compound; system; theory; remark; result
CNC(CH2)NC* dissociation into CH2CNC* and CN* on Ru(0001) with 7.9 preadsorbed CH per nm²; lateral cell area: 1.02 nm²; RPBE//rev-vdW-DF2; "the layer rearranges into a lower form than its reference; the layer has a lower arrangement that the search missed; counts from the reactant's rearranged layer"; "intrinsic activation energy of the surface step, from the adsorbed reactant 1.22 eV; transition-state energy relative to the separately adsorbed products 1.16 eV"
MoO2I2(ads) → MoOI2(ads) + O(ads) on the Mo(110) surface; -; r²SCAN+rVV10//rev-vdW-DF2; "the same calculation in rev-vdW-DF2 missed its lab check; it probably has a faster way to split"; "intrinsic activation energy of the surface step, from the adsorbed reactant 0.45 eV; transition-state energy referenced to the vapor-phase reactant -6.55 eV"